crystal	space group	case	theory	remark	maximum stable charge state, q_max [e]
ordered PbZr0.5Ti0.5O3	R3m	point defect Fe_Ti	DD-RSH-CAM	this method missed its lab check	1